First-principles data

B3LYP+SOC run on tetragonal Ba4O5Sr in I4/m finished: calculated direct band gap = 3.888 eV
MACE-MPA-0 (machine-learned potential) run on monoclinic BrI2Pt in C2/c, -2% equibiaxial strain in (001) finished: E(ε) − E(0) = 1.089 meV/atom, mean biaxial stress (tension positive) = -0.276 GPa
r2SCAN run on trigonal InN2Sc in P-3m1 finished: bulk modulus K = 160 GPa
PBEsol run on tetragonal LaOScTe2 in P4/nmm finished: calculated energy band gap = 0.00 eV